We ran r2SCAN meta-GGA on Ga3 Ni1 Ti12 in Pmmm and found that its ΔE_f is -0.30 eV per atom.